compound & space group & case & functional & theoretical energy gap between occupied and unoccupied states [eV] \\
\hline
Ge2Y2Te5 & P-3m1, trigonal & neutral V(Te) center (next to 3 Y), supercell size: 36 atoms & rev-vdW-DF2 & 0.000 \\